Computed values

compound  symmetry  case  functional  result  experiment
Sc2GaAlO6  Cm  -0.75% uniaxial strain along [100]  PBEsol  lattice constant a 11.68 Å; lattice constant b 3.056 Å; lattice constant c 6.375 Å; density 4.305 g/cm³; mean distance to the nearest neighbour 1.922 Å; shortest distance from Al to its first shell of neighbours 1.900 Å  -
Cd4Mg3Te8Zn  I-4m2  -  PBEsol  lattice constant a 9.097 Å; lattice constant c 12.78 Å; density 5.050 g/cm³; mean distance to the nearest neighbour 2.744 Å; shortest distance from Zn to its first shell of neighbours 2.668 Å; longest distance from Zn to its first shell of neighbours 2.668 Å  -
ordered GaP0.25As0.75  Pm  at 2 GPa  PBEsol  lattice constant a 6.455 Å; lattice constant b 3.916 Å; lattice constant c 6.778 Å; density 5.181 g/cm³; mean distance to the nearest neighbour 2.383 Å; shortest distance from As to its first shell of neighbours 2.410 Å  -
AuCo3  Pm-3m  +3% uniaxial strain along [111]  PBEsol  lattice constant a 3.669 Å; density 12.57 g/cm³; mean distance to the nearest neighbour 2.563 Å; shortest distance from Co to its first shell of neighbours 2.563 Å; longest distance from Co to its first shell of neighbours 2.626 Å; mean transverse strain -0.606 %  -
GeHfSi7Ti7  Pm  +1.5% biaxial strain in the (001) plane  r2SCAN  lattice constant a 6.688 Å; lattice constant b 3.717 Å; lattice constant c 10.00 Å; density 5.227 g/cm³; mean distance to the nearest neighbour 2.511 Å; shortest distance from Ge to its first shell of neighbours 2.488 Å  -
AuCoVY  Amm2  -  PBE  lattice constant a 4.427 Å; lattice constant b 3.264 Å; lattice constant c 10.65 Å; density 8.539 g/cm³; mean distance to the nearest neighbour 2.489 Å; shortest distance from V to its first shell of neighbours 2.249 Å  -
Co5Cu3  Fmm2  -0.5% biaxial strain in the (010) plane  PBEsol  lattice constant a 4.903 Å; lattice constant b 8.163 Å; lattice constant c 8.536 Å; density 9.436 g/cm³; mean distance to the nearest neighbour 2.445 Å; shortest distance from Cu to its first shell of neighbours 2.440 Å  -
Ba3Nb2O12SrZr2  I4mm  +1% uniaxial strain along [001]  PBEsol  lattice constant a 5.806 Å; lattice constant c 16.63 Å; density 6.280 g/cm³; mean distance to the nearest neighbour 2.213 Å; shortest distance from Ba to its first shell of neighbours 2.897 Å; longest distance from Ba to its first shell of neighbours 2.985 Å  -
HLiO  P4/nmm  -1% biaxial strain in the (001) plane  r2SCAN+D3(BJ)  lattice constant a 3.441 Å; lattice constant c 4.111 Å; density 1.634 g/cm³; mean distance to the nearest neighbour 1.283 Å; shortest distance from Li to its first shell of neighbours 1.924 Å; longest distance from Li to its first shell of neighbours 1.924 Å  unstrained HLiO (P4/nmm): density = 1.46 g/cm³; unstrained HLiO (tetragonal, P4/nmm): a = 3.55, c = 4.35 Å
ordered W0.5Mo0.5O3  Pmma  -  PBE  lattice constant a 7.539 Å; lattice constant b 7.538 Å; lattice constant c 4.067 Å; density 5.399 g/cm³; mean distance to the nearest neighbour 1.822 Å; shortest distance from O to its first shell of neighbours 1.715 Å  -
Ba4O6Pd  R-3c  -  r2SCAN  lattice constant a 10.22 Å; lattice constant c 12.70 Å; density 6.514 g/cm³; mean distance to the nearest neighbour 2.309 Å; shortest distance from Ba to its first shell of neighbours 2.613 Å; longest distance from Ba to its first shell of neighbours 2.877 Å  -
NbO4Y  P2_1  -  PBEsol  lattice constant a 5.163 Å; lattice constant b 5.179 Å; lattice constant c 5.336 Å; density 5.778 g/cm³; mean distance to the nearest neighbour 2.016 Å; β of the conventional cell 98.05 °  NbO4Y (β-fergusonite, C2/c): density = 5.57 g/cm³ (calculated from cell)